First-principles data

[DFT (LDA)] Zn₂OS (I-42d, No. 122): calculated band gap = 1.09 eV [measured: ZnO0.5S0.5 (alloy): band gap = 2.6 eV (film)]
[DFT (PBEsol)] BaSr₂Ga₃ (P-1, No. 2): volume = 34.3 Å³ per atom
[r2SCAN+SOC] ZrTaSi (Imma): formation energy = -0.48 eV per atom
[TPSS] Ba₂Bi₂O₂TeS₂ (C2/m, No. 12): calculated band gap = 1.59 eV
[hybrid DFT (HSE06)] MgZnCuInS₄ (I-4, No. 82), +2.25% [001]/[110] shear strain: calculated smallest direct gap = 2.224 eV
[r2SCAN+D4] TlSiS₃ (P-31m, No. 162), (0001) biaxial strain, ε = +1%: energy relative to the unstrained cell = 1.743 meV/atom, mean in-plane stress, positive in tension = 1.275 GPa
[DFT (r2SCAN)] SrGeF₆ (Fm-3m, No. 225), (111) biaxial strain, ε = -2.4%: lattice constant a = 8.383 Å, density = 3.099 g/cm³, mean distance to the nearest neighbour = 1.871 Å, shortest distance from F to its first shell of neighbours = 1.797 Å, longest distance from F to its first shell of neighbours = 1.797 Å, strain normal to the (111) plane = 3.685 %
[hybrid DFT (HSE06)] Mg6SSe5 (C2/m): calculated smallest direct gap = 2.889 eV
[DFT (LDA)] MnFe7N2 (I4/mmm) (remark: doubtful: it includes the strain energy of another functional's geometry): formation energy = -0.15 eV per atom
[MS-B86bl] MnSb₂ (I4/mcm, No. 140): calculated band gap = 0.00 eV
[TASK] ordered InP₀.₅As₀.₅ (R-3m, No. 166): calculated band gap = 0.81 eV
[PET-OMat-S (machine-learned potential)] Ti₃NbAl₂Ru₆ (C2/m, No. 12): shear modulus (Hill average) = 104.0 GPa, Young's modulus (Hill average) = 267.2 GPa, highest zone-centre vibration of the computed cell = 316.9 cm⁻¹, energy of mixing from TiNbRu2 and TiAlRu2 in the P4/mmm structure = -60.57 meV/atom, Poisson's ratio (Hill average) = 0.285, longitudinal speed of sound in a polycrystal = 6.362 km/s
[SCAN] ScAl₅N₆ (P-4m2, No. 115): calculated band gap = 3.09 eV
[DFT (PBEsol)] ordered Ta₀.₅Nb₀.₅V₂ (F-43m, No. 216): volume = 14.7 Å³ per atom
[DFT (PBEsol)] CuHg₂GaS₄ (I-42m, No. 121): elastic constant C44 = 31.84 GPa, highest zone-centre vibration of the computed cell = 315.4 cm⁻¹, Poisson's ratio (Hill average) = 0.353, longitudinal speed of sound in a polycrystal = 4.013 km/s, transverse speed of sound in a polycrystal = 1.914 km/s, elastic Debye temperature = 230.3 K
[hybrid DFT (HSE06)] YAu3P (P4mm): calculated band gap = 0.00 eV
[DFT (r2SCAN)] MgBeGe₂As₄ (I-4, No. 82): hole mass (harmonic mean over directions) = 0.212 m_e, shear modulus (Hill average) = 39.46 GPa, Young's modulus (Hill average) = 98.94 GPa, elastic constant C11 = 102.3 GPa, elastic constant C12 = 47.73 GPa, elastic constant C13 = 48.86 GPa
[PET-OMat-S (machine-learned potential)] Sr₄PbTe₅ (I4/mmm, No. 139): shear modulus (Hill average) = 19.78 GPa, Young's modulus (Hill average) = 49.62 GPa, elastic constant C11 = 58.66 GPa, elastic constant C12 = 30.83 GPa, elastic constant C13 = 11.36 GPa, elastic constant C33 = 78.71 GPa
[DFT (PBEsol)] TaNb₂MoP₄ (P3m1, No. 156): formation energy = -0.99 eV per atom
[hybrid DFT (HSE06)] ordered Cd₀.₄Zn₀.₆O (Cm, No. 8), under uniaxial strain of -1.2% in the [100] direction: calculated smallest direct gap = 1.611 eV, energy relative to the unstrained cell = 0.821 meV/atom, uniaxial stress, positive in tension = -1.610 GPa [measured: Cd0.4Zn0.6O (alloy, wurtzite, P63mc): optical gap = 2.95 eV (direct, electrodeposited polycrystalline film, optical transmission)]
[optB88-vdW] Pb₂AlNbO₆ (P4/mmm, No. 123): calculated smallest direct gap = 0.897 eV
[r2SCAN+D3(BJ)] ordered In₀.₂₅Al₀.₇₅Sb (P3m1, No. 156), (11-20) biaxial strain, ε = +3%: volume = 31.7 Å³ per atom
[hybrid DFT (HSE06)] TaW₂Mo (Pm, No. 6): volume = 16.1 Å³ per atom
[DFT (r2SCAN)] Sc2S2Te (Immm): longest distance from S to its first shell of neighbours = 2.578 Å
[DFT (r2SCAN)] ZnTe: mean electronic relative permittivity = 7.850, long-wavelength refractive index (mean over directions) = 2.802, birefringence (extraordinary less ordinary index) = 0.000 [measured: electronic permittivity = 7.28 (sphalerite), refractive index = 2.99 (cubic, at 633 nm)]
[r2SCAN+D3(BJ)] Mg₈Cu₂AlZn (P422, No. 89), under uniaxial strain of -0.5% in the [001] direction: volume = 18.4 Å³ per atom
[DFT (LDA)] AgSbS (C2/m), at 6 GPa: calculated band gap = 0.00 eV
[DFT (PBEsol)] In₄Co (I4/mmm, No. 139) (remark: without LO-TO splitting): highest zone-center phonon frequency = 185 cm⁻¹
[hybrid DFT (HSE06)] Rb₄SiCN₄ (C2/m, No. 12): calculated smallest direct gap = 2.246 eV
[DFT (r2SCAN)] Ba₅Sb₂OS (P4/mmm, No. 123): hole mass (harmonic mean over directions) = 0.290 m_e
[r2SCAN+D3(BJ)] Gd₂In₂Se₅S (Cm, No. 8): formation energy = -1.39 eV per atom
[MS1] Ga₃AlN₂P₂ (Cmm2, No. 35): volume = 15.5 Å³ per atom